First-principles data

## the aqueous cleavage of the Ge-O bond of GeCl2(OH)-OGeH3 (a cluster model of GeO2) by water, 3 further explicit waters, in pure water, associative path
r2SCAN-D4/SMD//B3LYP-D4 results
remark: this method missed its lab check
TS4 Gibbs energy ΔG referenced to the separate reactants at 25 °C (Ge–O bond rupture): 27.3 kJ mol⁻¹
relative free energy of the product complex (PC) at 25 °C, with the sum of the isolated reactants set to zero: 10.1 kJ mol⁻¹

## wurtzite aluminum nitride, Au_Al, orientation-averaged, defect charge +1, spin moment 3 μ_B, neglecting scattering by free electrons and holes
r2SCAN + T-matrix and Boltzmann transport results
remark: this method missed its lab check on dopants that give free carriers; the defect's scattering is probably a little low; leaves out scattering by the defect's spin or reorientation
lattice thermal conductivity (LTC) with 1 × 10^17 defects/cm^3 at room temperature: 340 W/m·K
lattice thermal conductivity at room temperature for a defect concentration of 1 × 10¹⁸ cm⁻³: 322 W/m·K
κ_L at room temperature with 1 × 10¹⁹ defects/cm³: 256 W/m·K
κ_L at room temperature with 1 × 10²⁰ defects/cm³: 115 W/m·K
lattice thermal conductivity at room temperature for a defect concentration of 1 × 10²¹ cm⁻³: 26.3 W/m·K